Simulation summary

According to rev-vdW-DF2, a Nb atom occupying a Ta lattice site in hexagonal TaMoSe4 (space group P-6m2) (1 in 4) has a substitution energy of -0.2 eV.
At the PBEsol level, a Sn atom occupying a Ga lattice site (11-fold site) in trigonal Pt2Ga3 (space group P-3m1) (5.56% Sn) shows a unit-cell parameter a of 4.261 Å, a c lattice constant of 5.271 Å, a doped-site bond distance d_avg, averaged over the 11 nearest neighbours of 2.906 Å and a relative change in mean atomic volume of 1.403 %.
At the PBE level, NbSe2 (space group P63/mmc) shows a DOS within ~0.2 eV of EF of 0.849 states/eV per atom.
At the PBE level, monoclinic Al2AsSb (space group Cm) shows a unit-cell parameter a of 14.00 Å, a cell length b of 4.232 Å and a c lattice constant of 7.329 Å.